{"compound": "AlNi₅P", "space_group": "P4/mmm", "method": "derived from r2SCAN and from the RPA on formation and cohesion (on r2SCAN's orbitals)", "−ΔH_f/V from the RPA [kJ/cm³]": 6.43}